Calculated properties

Within r2SCAN+rVV10 with dielectric-dependent hybrid r2SCAN band edges, the tetragonal CuInSe₂(101)/tetragonal ZnSnAs₂(101) interface, lattice match 2 (remark: this method missed its lab check) is found to have a valence band offset ΔEv (positive if lower in ZnSnAs₂) of -0.40 eV and a conduction band offset ΔEc (positive if lower in ZnSnAs₂) of -0.25 eV.

the tetragonal HfO₂(100)/tetragonal MgH₂(110) interface was studied in r2SCAN+rVV10 with HSE06 band edges, where its valence band offset ΔEv (positive if lower in MgH₂) equals -0.87 eV and its conduction band offset ΔEc (positive if lower in MgH₂) equals 0.55 eV.

Within r2SCAN+rVV10 with HSE06 band edges, the orthorhombic SrCaSn(001)/hexagonal AgCoO₂(0001) interface is found to have a valence band offset ΔEv (positive if lower in AgCoO₂) of 1.26 eV and a conduction band offset ΔEc (positive if lower in AgCoO₂) of -0.92 eV.

the orthorhombic BeAl₂O₄(100)/tetragonal Bi₂O₂Te(112) interface was studied in r2SCAN+rVV10 with HSE06 band edges, where its valence band offset ΔEv (positive if lower in Bi₂O₂Te) equals -3.07 eV.